Simulation summary

According to DFT-r2SCAN, tetragonal Cl2 O3 Si1 Sr2 in I4/m has a frequency of the most intense IR-active phonon of 1011 cm⁻¹, an infrared intensity I$_{IR}$ of the strongest IR-active phonon of 859 km/mol, a total IR intensity of 3921 km/mol and a highest polar longitudinal optical phonon frequency of 1063 cm⁻¹. At the DFT-r2SCAN level, monoclinic N2 S1 Se2 Y4 in C2/m (T = 600 K) shows a κ$_L$ along a of 2.8 W/mK, a b-axis lattice thermal conductivity of 4.2 W/mK and a κ$_L$ along c of 2.6 W/mK. According to r2SCAN+U and HSE06, rhombohedral Fe1 Ni1 O3 in R3 has an elastic modulus c$_{11}$ of 331 GPa, an elastic modulus c$_{12}$ of 146 GPa, an elastic modulus c$_{13}$ of 120 GPa, an elastic modulus c$_{33}$ of 273 GPa, an elastic modulus c$_{44}$ of 92.5 GPa and an elastic modulus c$_{14}$ of 2.9 GPa. According to DFT-HSE06, triclinic Ho2 O14 S2 Te2 Zn1 in P$\bar{1}$ has an ion-clamped dielectric constant of 3.17, a refractive index (RI) of 1.78, a linear birefringence of 0.095, a R (below E$_g$) of 0.079 and a clamped-ion polarisability of 28.3 Å³ per formula unit. At the r2SCAN+rVV10 level, hexagonal AlTe (aluminium monotelluride) in P6$_3$/mmc shows an Al root mean square displacement (1D RMSD) at 0 K of 0.057 Å and a Te root mean square displacement (1D RMSD) at 0 K of 0.042 Å. According to DFT-HSE06, La3InS6 in P21212 has an ion-clamped dielectric constant of 6.58, a refractive index (RI) of 2.57, a linear birefringence of 0.062, a R (below E$_g$) of 0.193 and a clamped-ion polarisability of 37.8 Å³ per formula unit. According to r2SCAN+U, rhombohedral B2 Cr1 O6 Sc1 in R$\bar{3}$ has a volume of 9 A^3/atom. According to DFT-r2SCAN, rhombohedral ordered Cd$_{0.2}$Zn$_{0.8}$Se in R3m has an isochoric specific heat capacity (298 K) of 0.309 J/g·K.